PET-OMat-S (machine-learned potential) predicts that SrHfBiSb5 (space group P4/mmm) (remark: doubtful: the cell and its end members may not have kept one structure) has a mixing energy relative to SrHfBi6 and SrHfSb6 in the P4/mmm structure of 0.186 meV/atom.